Simulation summary

Calculations on Lu<sub>4</sub>SnC<sub>2</sub>As (P-6m2, No. 187) with PET-OMat-S (machine-learned potential) yield a bulk modulus of 87 GPa.